DFT results

Q: What does PBEsol give for a neutral Zn monovacancy (next to 12 Ni and 4 Zn) in ZrNi8Zn3 in P3m1, trigonal (36-atom cell)?
A: The density of states within about 0.4 eV of the Fermi level is 1.075 states/eV per atom.

Task: estimate the vdW-DF3-opt2 result for BaCa2La3Ge3Sn3 in C2.
Answer: density of states within about 0.4 eV of the Fermi level 0.673 states/eV per atom

Task: estimate the HSEsol result for Ag substituting for Ti in Ti2In5 in P4/mbm (1 in 8).
Answer: density of states within about 0.4 eV of the Fermi level 0.480 states/eV per atom

Task: estimate the HISS result for Ag substituting for Bi in rhombohedral Bi in R-3m (1 in 32).
Answer: density of states within about 0.4 eV of the Fermi level 0.227 states/eV per atom